PBE run on TaW2N3 (space group P-6m2), -1% biaxial strain in the (0001) plane finished: electronic density of states near the Fermi level (within about 0.2 eV) = 0.420 states/eV per atom, energy difference ΔE with respect to the unstrained lattice = 4.740 meV per atom, average in-plane stress (tensile positive) = -6.978 GPa
PBEsol run on RuNiGe (space group P63/mmc) finished: volumetric mass density = 10.11 g/cm3, mean NN distance = 2.450 angstrom, lattice constant a = 4.176 angstrom, lattice constant c = 5.053 angstrom, average distance from the Ru site to its 11 nearest neighbors = 2.602 angstrom
optB88-vdW run on NbWSe2Te2 (space group P3m1) (remark: without LO-TO splitting) finished: highest-frequency Γ mode without LO–TO splitting = 277 1/cm
HSE06@PBE run on CdSe, sheet finished: calculated electronic band gap = 1.04 eV
PBE run on CoNiC2 (space group P4/mmm) finished: net spin moment = 0.23 μ_B/atom
GLLB-SC run on MgZn3O4 (space group P3m1), +2% uniaxial strain along [0001] finished: electron effective mass = 0.30 m₀
LDA run on HfSn2GeO8 (space group Cmm2), -3% uniaxial strain along [100] finished: calculated electronic band gap = 2.22 eV
B3LYP run on Cd2Zn3SeTe4 (space group R3m), at 2 GPa finished: calculated lowest direct bandgap = 1.728 eV